Simulation summary

amorphous InGaZnO4, Ga atom (with a share of the trapped electrons; neighbours O at 1.90, 1.91, 1.92 and 2.32 Å; nearest metal Ga at 2.71 Å; 1.67 Å from the defect) at an O vacancy (charge 0; the missing O was bonded to 1 In, 2 Ga and 1 Zn; nearest metals Ga at 1.5 Å, Ga at 1.7 Å, Zn at 2.2 Å, In at 2.4 Å and Ga at 3.5 Å)
functional: r2SCAN
remark: a learned potential made the glass
ns(defect) − ns(no defect) within the same atom's sphere: 0.06

amorphous multicomponent oxide with In, Ga and Zn cations in a mole ratio of 4:2:3, Zn atom (with a share of the trapped electrons; neighbours O at 1.91, 1.91 and 2.11 Å; nearest metal In at 2.70 Å; 3.77 Å from the defect) at interstitial H (charge -1; as a hydroxyl; nearest metals In at 2.4 Å, In at 2.5 Å, Ga at 2.9 Å, Ga at 2.9 Å and In at 3.1 Å)
functional: r2SCAN
remark: a learned potential made the glass; it may ionize in a larger cell; metals trap two of the electrons, and in HSE06 such forms are almost never as stable as charge +1; includes a lasting rearrangement of the glass
ns(defect) − ns(no defect) within the same atom's sphere: 0.06

amorphous multicomponent oxide with In, Ga and Zn cations in a mole ratio of 5:1:3, Ga atom (with a share of the trapped electrons; neighbours O at 1.85, 1.89 and 1.90 Å; nearest metal In at 2.67 Å; 5.32 Å from the defect) at interstitial H (charge -1; as a hydroxyl; nearest metals Ga at 2.4 Å, In at 2.4 Å, In at 2.7 Å, Ga at 2.9 Å and In at 2.9 Å)
functional: r2SCAN
remark: a learned potential made the glass; the structure isn't a minimum in HSE06; metals trap two of the electrons, and in HSE06 such forms are almost never as stable as charge +1; includes a lasting rearrangement of the glass
ns(defect) − ns(no defect) within the same atom's sphere: 0.08

a-In-Ga-O (cation ratio In:Ga = 3:1), In atom (with a share of the trapped electrons; neighbours O at 2.12, 2.16, 2.17, 2.20 and 2.47 Å; nearest metal Ga at 2.77 Å; 3.69 Å from the defect) at an O vacancy holding one H (charge -1; as H on metal; the missing O was bonded to 3 In and 1 Ga; nearest metals In at 2.1 Å, Ga at 2.2 Å, In at 2.5 Å, In at 2.7 Å and In at 3.7 Å)
functional: r2SCAN
remark: a learned potential made the glass; it may ionize in a larger cell; metals trap two of the electrons, and in HSE06 such forms are almost never as stable as charge +1
ns(defect) − ns(no defect) within the same atom's sphere: 0.05